[WC] Zr2RhAu6 [C2/m], (100) surface, 12.0 Å film (remark: doubtful: it includes the strain energy of another functional's geometry): surface formation energy = 1.46 J m-2
[GGA-PBEsol] (10-10) hexagonal Ga3MnY2 surface [P6_3/mmc], film thickness 14.3 Å: surface formation energy = 1.28 J m-2
[PET-OMat-S (machine-learned potential)] HfMoN2 [Pnma], (100) surface, 10.9 Å film: surface formation energy = 2.73 J m-2
[LDA] (1 0 1) tetragonal MnTa4Si surface [P4/mcc], film thickness 3.9 Å (remark: doubtful: it includes the strain energy of another functional's geometry): surface formation energy = 3.02 J m-2